Computed values

EAM (force field) predicts that ordered W$_{0.75}$Mo$_{0.25}$Ta$_{2}$ in Immm, No. 71 (at 4 gigapascals) has a lowest optical phonon at the zone centre (negative if imaginary) of 72.33 cm⁻¹.

DFT-LDA predicts that KNaMg$_{2}$As$_{2}$ in P4mm, No. 99 has a lowest optical phonon at the zone centre (negative if imaginary) of 89.61 cm⁻¹.

r2SCAN meta-GGA predicts that Rb$_{2}$TiCl$_{2}$I$_{4}$ in C2/m, No. 12 has a lowest optical phonon at the zone centre (negative if imaginary) of 15.54 cm⁻¹.

rVV10 gives PtSe$_{2}$ in R$\bar{3}$m, No. 166 a lowest optical phonon at the zone centre (negative if imaginary) of 157.7 cm⁻¹.